First-principles data

With LAK on r2SCAN geometries, we obtain for a Zn atom (bonded to 4 O; 2.91 Å from the defect) at interstitial H (charge +1; as a hydroxyl; nearest metals Ga at 2.4 Å, Zn at 2.4 Å, Zn at 2.6 Å, Zn at 2.9 Å and Zn at 3.2 Å) in amorphous InGaZnO4 quenched at 270 K/ps (remark: such values missed their lab check; a learned potential made the glass) a C_Q(⁶⁷Zn) of -24.4 MHz. Calculations on a Zn atom (bonded to 4 O; to 5 O without the defect; 3.07 Å from the defect) at an O vacancy (charge +2; the missing O was bonded to 1 In and 3 Zn; nearest metals Zn at 1.9 Å, In at 2.1 Å, Zn at 2.2 Å, Zn at 3.1 Å and Zn at 3.2 Å) in a-In-Zn-O (cation ratio In:Zn = 1:1) with LAK on r2SCAN geometries (remark: such values missed their lab check; a learned potential made the glass) yield a C_Q(⁶⁷Zn) of -36.1 MHz. With r²SCAN, we obtain for a Zn atom (neighbours O at 1.84, 1.93, 1.97 and 2.12 Å; nearest metal In at 2.85 Å; 3.42 Å from the defect) at interstitial H (charge +1; as a hydroxyl; nearest metals In at 2.5 Å, In at 2.7 Å, In at 2.8 Å, Zn at 2.8 Å and In at 2.9 Å) in amorphous oxide with a metal composition of In:Ga:Zn = 2:1:2 (remark: such values missed their lab check; a learned potential made the glass; includes a lasting rearrangement of the glass; the sign means little, as η is near 1) a C_Q(⁶⁷Zn) of 27.4 MHz and a η (EFG) of 0.94. With HSE06 on r2SCAN geometries, we obtain for a Zn atom (bonded to 4 O at 1.94 to 2.05 Å) in amorphous In-Ga-Zn oxide (In:Ga:Zn = 1:1:4) (defect-free, quenched sample 3) (remark: such values missed their lab check; a learned potential made the glass) a C_Q(⁶⁷Zn) of -21.8 MHz. Calculations on a Zn atom (bonded to 5 O; to 4 O without the defect; 3.68 Å from the defect) at an O vacancy holding one H (charge -1; as H on metal; the missing O was bonded to 2 In and 1 Zn; nearest metals In at 1.6 Å, In at 2.1 Å, In at 2.2 Å, Zn at 2.6 Å and Zn at 3.1 Å) in amorphous oxide with a metal composition of In:Ga:Zn = 3:1:1 with LAK on r2SCAN geometries (remark: such values missed their lab check; a learned potential made the glass; it may ionize in a larger cell; metals trap two of the electrons, and in HSE06 such forms are almost never as stable as charge +1) yield a C_Q(⁶⁷Zn) of -15.7 MHz. Calculations on a Zn atom (neighbours O at 1.90, 1.95 and 2.02 Å; H at 1.68 Å; nearest metal Zn at 2.63 Å; 1.68 Å from the defect) at interstitial H (charge -1; as H on metal; nearest metals Zn at 1.7 Å, Zn at 1.7 Å, In at 2.5 Å, Ga at 3.0 Å and Zn at 3.2 Å) in amorphous oxide with a metal composition of In:Ga:Zn = 2:1:1 with HSE06 on r2SCAN geometries (remark: such values missed their lab check; a learned potential made the glass; usually not the lowest form at this charge) yield a C_Q(⁶⁷Zn) of -24.2 MHz and a η (EFG) of 0.44. With HSE06 on r2SCAN geometries, we obtain for a Zn atom (bonded to 5 O; to 4 O without the defect; 3.30 Å from the defect) at interstitial H (charge -1; as a hydroxyl; nearest metals Zn at 2.7 Å, In at 2.8 Å, In at 2.8 Å, In at 2.8 Å and Zn at 2.9 Å) in amorphous In-Ga-Zn oxide (In:Ga:Zn = 5:1:3) (remark: such values missed their lab check; a learned potential made the glass; it may ionize in a larger cell; metals trap two of the electrons, and in HSE06 such forms are almost never as stable as charge +1; includes a lasting rearrangement of the glass) a C_Q(⁶⁷Zn) of 17.3 MHz. Calculations on a Zn atom (neighbours O at 1.86, 1.93 and 1.95 Å; nearest metal Ga at 2.91 Å; 3.51 Å from the defect) at interstitial H (charge +1; as a hydroxyl; nearest metals Ga at 2.4 Å, Ga at 2.5 Å, Ga at 2.5 Å, Ga at 2.7 Å and In at 3.2 Å) in amorphous oxide with a metal composition of In:Ga:Zn = 1:3:2 with HSE06 on r2SCAN geometries (remark: such values missed their lab check; a learned potential made the glass) yield a C_Q(⁶⁷Zn) of 50.3 MHz and a η (EFG) of 0.42. With HSE06 on r2SCAN geometries, we obtain for a Zn atom (bonded to 4 O; 3.24 Å from the defect) at an O vacancy holding one H (charge +1; as H on metal; the missing O was bonded to 1 In, 1 Ga and 1 Zn; nearest metals Ga at 1.8 Å, In at 2.0 Å, Zn at 2.8 Å, In at 3.4 Å and Zn at 3.7 Å) in amorphous oxide with a metal composition of In:Ga:Zn = 5:1:6 (remark: such values missed their lab check; a learned potential made the glass) a C_Q(⁶⁷Zn) of -18.1 MHz. Calculations on a Zn atom (bonded to 4 O at 1.91 to 2.01 Å) in a-Ga-Zn-O (cation ratio Ga:Zn = 1:5) (defect-free, quenched sample 2) with r2SCAN with semicore states (remark: such values missed their lab check; a learned potential made the glass) yield a C_Q(⁶⁷Zn) of 14.2 MHz. Calculations on a Zn atom (bonded to 4 O; to 5 O without the defect; 3.94 Å from the defect) at interstitial H (charge -1; as H on metal; nearest metals Zn at 1.7 Å, In at 1.8 Å, In at 2.7 Å, Zn at 3.3 Å and In at 3.4 Å) in amorphous oxide with a metal composition of In:Ga:Zn = 1:3:6 with HSE06 on r2SCAN geometries (remark: such values missed their lab check; a learned potential made the glass; usually not the lowest form at this charge; the sign means little, as η is near 1) yield a C_Q(⁶⁷Zn) of 18.5 MHz. Calculations on a Zn atom (bonded to 4 O; 3.83 Å from the defect) at interstitial H (charge -1; as H on metal; nearest metals Ga at 1.7 Å, Zn at 2.0 Å, Zn at 2.4 Å, Zn at 2.8 Å and Zn at 3.2 Å) in amorphous oxide with a metal composition of In:Ga:Zn = 2:1:3 with LAK on r2SCAN geometries (remark: such values missed their lab check; a learned potential made the glass; usually not the lowest form at this charge) yield a C_Q(⁶⁷Zn) of 9.9 MHz. With LAK on r2SCAN geometries, we obtain for a Zn atom (bonded to 4 O; 3.07 Å from the defect) at an O vacancy holding one H (charge -1; as H on metal; the missing O was bonded to 1 In and 2 Zn; nearest metals Zn at 1.6 Å, Zn at 1.9 Å, In at 2.0 Å, Zn at 3.0 Å and Zn at 3.1 Å) in amorphous oxide with a metal composition of In:Ga:Zn = 1:1:2 (remark: such values missed their lab check; a learned potential made the glass; it may ionize in a larger cell; metals trap two of the electrons, and in HSE06 such forms are almost never as stable as charge +1) a C_Q(⁶⁷Zn) of -18.8 MHz. Calculations on a Zn atom (bonded to 4 O at 1.91 to 2.03 Å) in a-In-Zn-O (cation ratio In:Zn = 1:5) (defect-free, quenched sample 2) with LAK on r2SCAN geometries (remark: such values missed their lab check; a learned potential made the glass; the sign means little, as η is near 1) yield a C_Q(⁶⁷Zn) of 18.7 MHz. Calculations on a Zn atom (bonded to 5 O at 2.01 to 2.22 Å) in amorphous In-Ga-Zn oxide (In:Ga:Zn = 4:2:3) (defect-free, quenched sample 1) with HSE06 on r2SCAN geometries (remark: such values missed their lab check; a learned potential made the glass) yield a C_Q(⁶⁷Zn) of -11.6 MHz. Calculations on a Zn atom (bonded to 4 O; 2.68 Å from the defect) at interstitial H (charge +1; as a hydroxyl; nearest metals Zn at 2.5 Å, Zn at 2.5 Å, Zn at 2.6 Å, Zn at 2.6 Å and Zn at 2.6 Å) in a-In-Zn-O (cation ratio In:Zn = 1:3) with HSE06 on r2SCAN geometries (remark: such values missed their lab check; a learned potential made the glass; includes a lasting rearrangement of the glass) yield a C_Q(⁶⁷Zn) of 18.7 MHz.